Calculations on the band of the antisymmetric Si-H stretch of SiH3 bonded to Ge (2 modes per cell) at the reacting site after the step SiH3CH3(g) → SiH3* + CH3* (at the two atoms of one dimer (bare Ge and bare Ge)) on otherwise H-passivated Si(001)-(2×1) surface (cell area 2.4 nm²) with GGA-PBEsol (remark: the product may have lower forms) yield a harmonic wavenumber (intensity-weighted mean) of 2148 cm-1.

With HSE06 at r2SCAN's lattice, we obtain for C incorporated on the Si sublattice in quartz (silicon dioxide) (P3₂21) (charge 0, C2 symmetry, local vibrational mode: the 3rd highest of 6, in a phonon gap) (remark: its lab check passed, but had no case like this) a harmonic wavenumber of 1027 cm-1.

With PBEsol at r2SCAN's lattice, we obtain for a N antisite on the Si site in beta-silicon nitride (charge 0, C1 symmetry, local vibrational mode: the highest of 3 found about its light atoms, mostly of atoms other than the defect's N, in a phonon gap) (remark: its lab check passed, but had no case like this; further local modes may be missing) a harmonic wavenumber of 832 cm-1.